First-principles data

compound & space group & case & theory & energy of cleavage [J/m^2] \\
\hline
Nb3Br8 & P-3m1 & sheet, 2 layers & r2SCAN+D3(BJ)-ATM & 0.2 \\